| crystal | space group | method | result |
|---|---|---|---|
| CaCr2Se4 | No. 227 | r2SCAN meta-GGA | maximum on-site magnetic moment 3.03 μ_B; μ0M 0.41 T; energy of the lowest non-ferromagnetic order relative to the ferromagnetic state 29.1 meV per magnetic atom |
| Ba2AuAs | No. 11 | r2SCAN meta-GGA | magnetic moment per atom 0.00 μ_B/atom |